1. interstitial O in a non-crystalline In-Ga-Zn mixed oxide (In:Ga:Zn = 1:1:4 by moles of metal), at a site where it rests at charge 0 as a peroxide ion, with O bonded to Zn at 2.00 Å, In at 2.23 Å, and O bonded to Zn at 1.97 Å, Zn at 1.98 Å, Fermi level at the conduction band minimum, against ½O2: HSE06 (remark: a learned potential made the glass; not checked against measurements, and a related check on crystals missed; a single hole may be bound too weakly; one site in one model; includes a lasting rearrangement of the glass; a lower form of another sort isn't counted) defect formation energy E^f[X^q] for q = -1 0.07 eV
2. N_O in a-InGaZnO₄, O site coordinated by one Ga (1.89 Å), two Zn (2.07, 2.15 Å) and one In (2.13 Å) in the pristine host, Fermi level at CBM, relative to ½N₂ and ½O₂: HSE06 (remark: a learned potential made the glass; not checked against measurements, and a related check on crystals missed; a single hole may be bound too weakly; one site in one model) defect formation energy E^f[X^q] for q = 0 4.66 eV
3. P adatom on Si-terminated TaSi₂(101̄2): rev-vdW-DF2 (remark: this method missed its lab check) formation energy (reference species: PH₃(g), H₂(g)) -1.41 eV
4. COOH adsorbate on Ru(101̄5): rev-vdW-DF2 (remark: this method missed its lab check) formation energy E_f with respect to gaseous H₂O, CH₄ and H₂ 0.77 eV
5. atomic Al adsorbed on Al/Ni-terminated NiAl(110) precovered with 10.7 O per nm², 0.94 nm² surface supercell: optB88-vdW//rev-vdW-DF2 (remark: the same calculation in rev-vdW-DF2 missed its lab check on clean surfaces) formation energy with solid elemental Al as reference -1.10 eV, coverage-induced change in adsorption energy from the clean surface (positive if weaker) -1.22 eV
6. chlorine substituting for oxygen in amorphous indium zinc oxide with In:Zn = 1:1, fourfold oxygen site, In–O bonds of 2.10, 2.14, 2.17 and 2.18 Å before substitution, εF at the CBM, ½Cl₂ and ½O₂ as references: r2SCAN (remark: a learned potential made the glass; not checked against measurements; one site in one model; in a larger cell the conduction band may take its electrons; includes a lasting rearrangement of the glass) defect formation energy E^f[X^q] for q = -1 4.35 eV
7. cyclo[C(CH₂CH₃)(SiH)CHCHCHCH] on Ni-terminated δ-Ni₂Si(100) (axes b < a < c): RPBE//rev-vdW-DF2 (remark: the same calculation in rev-vdW-DF2 missed its lab check) formation energy E_f with respect to gaseous CH₄, SiH₄ and H₂ 7.13 eV
8. missing O atom near the interface of amorphous Al₂O₃ with amorphous InGaZn₄O₇, d = 3.0 Å from interface 1 into a-Al₂O₃, local coordination 3 × Al, EF = EV (a-InGaZn₄O₇), μ ref. O₂ molecule: r2SCAN (remark: one site in one model; the defect moves or rebonds away from this site; not converged with the cell's size; a lower structure may be missing; not checked against measurements) E^f (q = +2) 1.32 eV
9. Mo(CH₂CHCHCH₂)(CH₂CHCHCH) adsorbate on Mo(110): rev-vdW-DF2 (remark: this method missed its lab check) formation energy referenced to solid Mo and gas-phase CH₄ and H₂ 5.22 eV
10. an N vacancy near the interface of Si4O5N2 on Si(001), 1.9 Å into the amorphous Si4O5N2 from interface 2, at a site bonded to 3 Si, Fermi level at the VBM of Si, against N2 molecules: r2SCAN (remark: one site in one model; not checked against measurements) E^f (q = -1) 5.97 eV
11. atomic N adsorbed on Rh(111) precovered with 13.9 F per nm², 1.01 nm² cell: r2SCAN+rVV10//rev-vdW-DF2 (remark: the same calculation in rev-vdW-DF2 missed its lab check on clean surfaces; the slab's lower magnetic state isn't used) formation energy (reference species: NH₃(g), H₂(g)) 2.01 eV, coverage-induced change in adsorption energy from the clean surface (positive if weaker) 1.66 eV
12. an interstitial O2 molecule in amorphous In-Ga-Zn oxide (In:Ga:Zn = 1:3:2), at a site beside a void where it rests at charge 0 as a triplet O2 molecule, with O bonded to no metal, and O bonded to no metal, Fermi level at the conduction band minimum, against O2 gas: DD-PBE0 (remark: a learned potential made the glass; not checked against measurements, and a related check on crystals missed; without dispersion; one site in one model) defect formation energy E^f[X^q] for q = 0 0.77 eV, defect formation energy E^f[X^q] for q = -1 -0.20 eV, defect formation energy E^f[X^q] for q = -2 -1.15 eV
13. O interstitial in amorphous In-Zn-O (In:Zn = 1:3), at a site where it rests at charge 0 as a peroxide ion, with O bonded to Zn at 2.12 Å, In at 2.16 Å, and O bonded to Zn at 1.99 Å, Zn at 2.04 Å, Zn at 2.13 Å, Fermi level at the conduction band minimum, against ½O2: HISS (remark: a learned potential made the glass; not checked against measurements, and a related check on crystals missed; a single hole may be bound too weakly; one site in one model) defect formation energy E^f[X^q] for q = -1 -0.07 eV
14. N on O's site in amorphous In-Ga-Zn oxide (In:Ga:Zn = 5:1:3), at an O site originally bonded to Ga at 1.88 Å, In at 2.16 Å, In at 2.18 Å, In at 2.23 Å, Fermi level at the conduction band minimum, against ½N2 and ½O2: HSE06 (remark: a learned potential made the glass; not checked against measurements, and a related check on crystals missed; a single hole may be bound too weakly; one site in one model) defect formation energy E^f[X^q] for q = 0 5.13 eV
15. C_i near the SiO₂/4H-SiC(11̄00) interface, 0.2 Å into the 4H-SiC from interface 1, bonded to 1 C + 1 O at charge +2, bonded to 1 C + 1 O + 1 Si at charge -4, Fermi level at the VBM of 4H-SiC, against graphite: r2SCAN (remark: one site in one model; includes a wider rearrangement of the stack; not converged with the cell's size; an unsure charge correction; its depth differs with its charge; not checked against measurements) E^f (q = -3) 6.66 eV, E^f (q = -4) 9.63 eV
16. fluorine substituting for oxygen in amorphous indium gallium oxide with In:Ga = 1:5, average of 4 sites where the defect anion has 1 In and 1 Ga neighbors, Fermi level at the CBM, relative to ½F₂ and ½O₂: HSE06 (remark: a learned potential made the glass; not checked against measurements; some of its traps are shallow in r2SCAN, and may ionise in a larger cell) defect formation energy E^f[X^q] for q = -1 0.51 eV